* bare (110) face of tungsten, MoCl5 adsorbed on a full inhibitor layer of hexafluoroacetylacetone (enol) (bound by Hhfac → C5HO2F6* + ½ H2; 2.0 per nm²), surface cell area 1.48 nm²: optB88-vdW//r2SCAN+rVV10 (remark: not checked against measurements) energy change on adsorption of the intact molecule (negative if bound) -2.26 eV
* Co2 cluster adsorbed on clean MgO(100), unreacted adsorbed state: GGA-PBEsol (remark: the same calculation in r2SCAN+rVV10 missed its lab check) energy of the heaped or upright form less the flat-lying form 0.43 eV
* coincidence interface of Al-terminated θ-CuAl2(001) with TiN(001), lattices matched 1:4 by surface cells, in-plane rotation 0°, TiN lattice strained to fit by 0.3% and 0.3%: GGA-PBEsol (remark: not checked against measurements; an idealized interface) work of cleavage in CuAl2, interfacial layer retained at the interface 2.68 J m⁻²
* bare NiAl(110) surface, Mo atom (bonded to 6 C) of intact adsorbed Mo(CO)6, adsorbed at a surface density of 1.08 × 10¹⁴ per cm²: r2SCAN ΔSCF on r2SCAN+rVV10 geometries (remark: its lab check passed, but had no case like this; its calibration, in a metal, may not carry over; at best metastable, as a reacted form is lower; less sure for a transition metal in a compound) Fermi-referenced Mo 3d5/2 XPS binding energy calibrated to a single measured peak 228.60 eV